Simulation summary

DD-r²SCAN predicts that a vacancy of Hf next to interstitial H in HfZrO4 [Pc] (an ordered alloy, in its lowest form at each charge) (remark: not checked against measurements) has a lowest principal elastic dipole moment at charge -3 and E_F = E_v (positive sign: defect expands the lattice) of 3.5 eV, a middle eigenvalue of the elastic dipole tensor, charge state -3, E_F at the valence band maximum (positive for lattice expansion) of 12.2 eV and a highest principal component of the elastic dipole tensor, P_max (charge state -3, Fermi level at the valence band maximum, positive for expansion of the host) of 14.5 eV. DD-r²SCAN gives a F-for-O substitution neighboring an Al-for-Hf substitution in m-HfO₂ (lowest-energy structure taken separately for each charge) (remark: not checked against measurements) an algebraically smallest eigenvalue of P_ij, the elastic dipole tensor, in the 0 charge state (positive if the crystal expands) of -11.5 eV, an intermediate eigenvalue of the elastic dipole tensor in charge state 0 (positive for lattice expansion) of -5.3 eV and a largest principal value of the elastic dipole tensor in charge state 0 (positive for lattice expansion) of 0.7 eV. DFT-r2SCAN predicts that a Mg-for-Al substitution in wurtzite AlN (lowest-energy structure taken separately for each charge) (remark: not checked against measurements) has a lowest principal elastic dipole moment at charge -1 and E_F = E_v (positive sign: defect expands the lattice) of -0.6 eV, a middle eigenvalue of the elastic dipole tensor, charge state -1, E_F at the valence band maximum (positive for lattice expansion) of 10.6 eV and a highest principal component of the elastic dipole tensor, P_max (charge state -1, Fermi level at the valence band maximum, positive for expansion of the host) of 10.6 eV. DFT-r2SCAN gives a Co-for-Al substitution in α-Al₂O₃ (lowest-energy structure taken separately for each charge) (remark: the supercell may bias an open shell's anisotropy; not checked against measurements) a lowest principal elastic dipole moment at charge +1 and E_F = E_v (positive sign: defect expands the lattice) of -2.2 eV, a middle eigenvalue of the elastic dipole tensor, charge state +1, E_F at the valence band maximum (positive for lattice expansion) of -2.2 eV and a highest principal component of the elastic dipole tensor, P_max (charge state +1, Fermi level at the valence band maximum, positive for expansion of the host) of 5.2 eV.